Task: estimate the rev-vdW-DF2 result for RuCl2(CO)3 adsorbed on aluminum-terminated RuAl(100) after deposition of 14.9 at./nm² of aluminum (1.61 nm² cell) (remark: the surface itself rearranges; it may split as it lands; the layer is metastable).
Answer: net Bader charge of the adsorbate -7.69 e, Δφ on adsorption 0.48 eV and highest unscaled harmonic adsorbate frequency ω_max 1933 cm^-1

Task: estimate the rev-vdW-DF2 result for an adlayer of OH on Al-terminated Ni2Al3(10-11) (1.21 nm² cell) (remark: not checked against measurements; the surface itself rearranges).
Answer: E_form per adsorbate (mean, 8.3 nm⁻², reference states H2O(g), H2(g)) -1.67 eV and E_form per adsorbate (mean, 12.4 nm⁻², reference states H2O(g), H2(g)) -1.61 eV

Task: estimate the LAK on r2SCAN geometries result for InN (P63mc) with Si on 1.39% of the In sites (4.5×10²⁰ cm⁻³) (periodic array of neutral dopants, at the undoped r2SCAN lattice, no spin-orbit coupling) (remark: not checked against measurements).
Answer: number of free electrons per dopant atom 1

Task: estimate the HSE06 result for the Mg-Hf pair (Mg(Ga)–Hf(Ga)) in monoclinic gallium sesquioxide (charge +1, spin 1/2, on the Ga site with 6 O at a mean 2.00 Å and the Ga site with 6 O at a mean 2.00 Å, about C1 symmetry, nucleus: Mg with 6 O at 1.98 to 2.12 Å, part of the defect, 2.12 Å from the atom with the most spin) (remark: the sign means little, as η is near 1).
Answer: CQ(²⁵Mg) 7.06 MHz and EFG asymmetry parameter η 0.96